Simulation summary

PBEsol run on corundum-type In2O3 (R-3c) finished: calculated band gap = 0.91 eV; vs observed: band gap = 3.0 eV (corundum type, approximate)
HSE06@PBE run on ordered Ge0.5Si0.5O2 (Cmmm, orthorhombic) finished: calculated band gap = 5.05 eV
HSE06@PBE run on Pb5Ge3O8 (Cm), -3% biaxial strain in the (010) plane, other dimensions held finished: calculated band gap = 1.68 eV
LDA run on MgNiO2 (R-3m, rhombohedral) finished: calculated band gap = 0.63 eV
GW (G0W0 from PBE) run on NaI (Fm-3m) finished: calculated band gap = 5.64 eV; vs observed: band gap = 5.9 eV
LAK run on TaTi3Si4 (Pmmm), at 1.5 GPa finished: calculated band gap = 0.00 eV
vdW-DF-cx run on SiZr3O8 (Pmmm) finished: calculated band gap = 1.35 eV
PBEsol run on Ta5NbC6 (C2/m), +0.8% uniaxial strain along [100] finished: calculated band gap = 0.00 eV